Calculated properties

Q: What does HSE06-D3(BJ)//r2SCAN+rVV10 with a CCSD(T) cluster correction give for the etch step (*Si)(*SiH)2SiH + MeOH(g) → (*Si)(*SiH)2Si(OCH3) + H2(g) (MeOH replacing H) on H-Si(110) surface with each top Si atom singly terminated (computational cell spanning 1.25 nm² in the surface plane) (remark: not checked against measurements)?
A: The reactant adsorption energy (negative if bound) is -0.21 eV, the ΔE_rxn with reactants and products at infinite separation is -0.67 eV, the E(adsorbed products) − E(separated reactants) is -0.72 eV and the desorption energy E_des of the volatile product is 0.05 eV.

Q: What does ωB97M-V//r2SCAN+rVV10 give for the reaction H2(g) + Cl* → H* + HCl(g) (exchange with a surface group; the two bonds swap partners) at a surface Ge atom on chlorine-covered germanium (001) 2×1 surface (cell cross-section 2.56 nm² parallel to the surface) (remark: not checked against measurements)?
A: The adsorption energy before reaction (negative if bound) is -0.04 eV, the energy of the separated products relative to the separated reactants is 0.45 eV, the reaction energy to the adsorbed product state, referenced to the separated reactants, before desorption is 0.31 eV and the energy of desorption of the gaseous product is 0.14 eV.

Task: estimate the HSE06-D3(BJ)//r2SCAN+rVV10 result for the etch step (*O)2GeF2 + H2O(g) → (*O)GeF2(OH) + *OH (H2O breaking the Ge-O back bond; once the site has reacted with 1 HF; Ge in place of the reacting Si atom) on hydroxylated α-cristobalite SiO₂(101) (4.9 OH/nm², single silanols) (computational cell spanning 1.63 nm² in the surface plane) (remark: not checked against measurements).
Answer: reactant adsorption energy (negative if bound) -0.44 eV, product energy relative to the separated reactants -0.01 eV and reaction energy from separated reactants to product at the most favorable site found -0.29 eV

Q: What does HSE06-D3(BJ)//r2SCAN+rVV10 give for the reaction Si2H6(g) + Cl* → SiH3* + SiH3Cl(g) (exchange with a surface group; the two bonds swap partners) at a surface Ge atom next to Si on chlorine-covered silicon (001) 2×1 surface (cell cross-section 2.36 nm² parallel to the surface) (remark: not checked against measurements)?
A: The adsorption energy before reaction (negative if bound) is -0.31 eV, the energy of the separated products relative to the separated reactants is -0.73 eV and the reaction energy to the adsorbed product state, referenced to the separated reactants, before desorption is -0.67 eV.

Task: estimate the RPBE//r2SCAN+rVV10 result for the reaction N-H* + Ir(acac)3 → N-Ir(acac)2* + Hacac (first ligand exchange) on (0001) surface of β-Si₃N₄ covered by 6.0 NH₂ and 6.0 NH per nm² (cell cross-section 1.50 nm² parallel to the surface) (remark: not checked against measurements; a structure isn't fully relaxed).
Answer: adsorption energy before reaction (negative if bound) 0.32 eV, energy of the separated products relative to the separated reactants 1.65 eV, energy of reaction from isolated reactants to isolated products, at the best site identified 1.93 eV and reaction energy to the adsorbed product state, referenced to the separated reactants, before desorption 2.32 eV